compound  system  theory  remark  distance d between the S at the site of attack and the leaving S [Å]  S–O distance (attacked atom to the molecule's O) [Å]  distance between the O of the molecule and the transferred H [Å]  distance between the leaving S and the transferred H [Å]
GeS2 in non-crystalline form  reaction S-S + CH3OH → S-OCH3 + H-S of one molecule with one S-S bond, at one 2.06 Å bond picked as typical, with the attacked S bonded to 1 S and 1 Ge, and the leaving S to 2 S at an angle of 107° to the bond, in the product  r²SCAN+rVV10  a learned potential made the glass  3.67  1.66  3.93  1.36